First-principles data

Task: estimate the DFT-HSE06 result for ordered Ge₀.₅Si₀.₅O₂ (No. 5).
Answer: calculated least direct gap 6.18 eV

Task: estimate the DFT-HSE06 result for NaGe2N3 (Cmc21).
Answer: calculated least direct gap 4.13 eV and calculated band gap with spin-orbit coupling 4.00 eV

Task: estimate the DFT-r2SCAN result for MgB₄ (magnesium tetraboride) (No. 62).
Answer: calculated least direct gap 0.86 eV

Q: What does r²SCAN+U+rVV10 give for Cu(NO₃)₂ (copper dinitrate) (No. 14)?
A: The calculated least direct gap is 2.50 eV.